Computed values

TiN(111) slab with NH groups filling all the positions that would continue the N sublattice, reaction N-H* + Ru(EtCp)2 → N-Ru(EtCp)* + EtCpH (Ru(EtCp)2 = bis(ethylcyclopentadienyl)ruthenium), surface cell area 0.93 nm² / optB88-vdW//r2SCAN+rVV10 (remark: not checked against measurements) / reaction energy from the separated reactants to the separated products 0.55 eV
Mo(110), with half a layer of O in threefold hollows (2×1), O atom (in C8H10O2Ru; bonded to C, and to 2 Mo of the surface) of reacted tricarbonyl(2,3-dimethylbutadiene)ruthenium (split into C8H10O2Ru (on Mo and O) and CO (on Mo)), coverage 0.89 per nm² / PBEsol ΔSCF on r2SCAN+rVV10 geometries (remark: its lab check passed, but had no case like this; other products may be lower) / O 1s core-level binding energy (CLBE, Fermi-level reference, aligned to one measured peak) 531.82 eV
CH2OH adsorbed on Si-terminated tetragonal MoSi2(112) / r2SCAN+rVV10//rev-vdW-DF2 (remark: the same calculation in rev-vdW-DF2 missed its lab check) / E_f [CH4(g)/H2O(g)/H2(g) reference] 0.68 eV
4H-SiC (P63mc, no. 186), N_i–P_Si pair, 4H, quasi-cubic Si site, q = +1, S = 1/2, approx. C1 symmetry / PBEsol on HSE06 geometries / sum of C atomic spin populations 0.77 electrons / sum of N atomic spin populations 0.08 electrons / sum of P atomic spin populations 0.02 electrons / sum of Si atomic spin populations 0.13 electrons
PtCl2(CO) + CH3OH → PtH(CH3O)Cl2(CO) (gas phase, oxidative addition) / ωB97X-D3(BJ) / ΔS‡ (298 K, 1 bar, singlet path, vs. separated reactants) -167.7 J/(mol K) / ΔE_ZPE (singlet TS minus separated reactants) -6.7 kJ/mol
amorphous InGaZnO4, O atom (bonded to 1 In, 1 Ga and 2 Zn; 2.77 Å from the defect) at an O vacancy holding one H (charge +1; as H on metal; the missing O was bonded to 1 In, 1 Ga and 2 Zn; nearest metals Ga at 1.9 Å, Zn at 2.3 Å, Zn at 2.4 Å, In at 2.5 Å and Zn at 3.2 Å) / r2SCAN meta-GGA (remark: not checked against measurements; a learned potential made the glass; without the cell's charged background, about 0.2 eV higher per unit of positive charge; with the core hole its sign may differ) / O 1s XPS binding energy shift (initial-state approximation) referenced to the mean of all O sites in the defect-free film 0.65 eV / O 1s BE shift (initial state only, same atom, defective minus pristine) -0.01 eV
TaCl5 + SiH4 → Ta(SiH3)Cl4 + HCl (silylation, gas phase) / PBE0-D3(BJ)//ωB97X-D3(BJ) (remark: not checked against measurements) / Δ_rH(298 K) 112.1 kJ/mol
hydrolysis of the Ge–O bond in the GeO2 cluster model GeCl3-OGeH3 by H2O in aqueous solution, pure water, 3 explicit water molecules added, via the associative pathway / r2SCAN-D4/SMD//B3LYP-D4 (remark: this method missed its lab check) / ΔG(separated reactants → reactant complex) at 25 °C 26.3 kJ/mol / G(first intermediate, adduct) − G(separated reactants) at 25 °C 16.5 kJ/mol / relative Gibbs energy of TS2 (hydrogen transfer, 25 °C, separated reactants as zero) 19.9 kJ/mol / relative free energy at 25 °C of the adduct formed as the second intermediate, with the sum of the isolated reactants set to zero 16.4 kJ/mol / Gibbs energy of the third reaction intermediate (adduct) minus the summed Gibbs energies of the individual reactants at 25 °C 21.3 kJ/mol / ΔG_PC relative to isolated reactants (T = 25 °C) 19.8 kJ/mol
gas-phase reaction GeH3(nPr) → GeH4 + propene / ωB97M(2)//ωB97M-V (remark: not checked against measurements) / enthalpy of activation at 298 K (one step) 341.7 kJ/mol
gas-phase reaction InEtCl2 → InHCl2 + C2H4 / CCSD(T)//PBE0-D3(BJ) (remark: not checked against measurements) / ΔH_rxn at 298 K 113.1 kJ/mol
amorphous In-Ga-Zn oxide (In:Ga:Zn = 1:2:1), Ga atom (neighbours O at 1.86, 1.90 and 1.98 Å; H at 1.55 Å; nearest metal Zn at 2.86 Å; 1.55 Å from the defect) at an O vacancy holding one H (charge -1; as H on metal; the missing O was bonded to 3 Ga; nearest metals In at 1.6 Å, Zn at 1.7 Å, In at 2.6 Å, Ga at 2.7 Å and Zn at 3.9 Å) / LAK ΔSCF on r2SCAN geometries (remark: not checked against measurements; a learned potential made the glass; metals trap two of the electrons, and in HSE06 such forms are almost never as stable as charge +1; without the cell's charged background, about 0.2 eV higher per unit of positive charge) / core-electron binding energy shift ΔCEBE of Ga 2p from the Ga mean in the defect-free film -0.14 eV
V_O near the m-HfO2(001)/a-SiO2 interface, 0.2 Å into the monoclinic HfO2 from interface 1, total charge +2, reaction: H in the O vacancy + H on a nearby anion → the vacancy + H2 / r2SCAN + transition-state theory with a kT/h prefactor (remark: one path at one site in one model; the bonds that change differ from those named; may include a change elsewhere in the stack; more than one step, with one saddle converged; not checked against measurements) / log10 of the forward rate constant (s⁻¹) from the ZPE-corrected barrier at 125 °C -15.8 / log10 of the forward rate constant (s⁻¹) from the ZPE-corrected barrier at 400 °C -3.8 / base-10 logarithm of the reverse rate constant (s⁻¹) including zero-point energy at 125 °C -40.2 / base-10 logarithm of the reverse rate constant (s⁻¹) including zero-point energy at 400 °C -18.3